First-principles data

At the DFT (r2SCAN) level, Ti2GeNiSi2 (space group C2) shows an average volume per atom of 14.1 Å3/atom.
According to WC, the (001) surface plane of wulfenite (PbMoO₄) (thickness t = 12.0 Å) has an IP of 7.05 eV.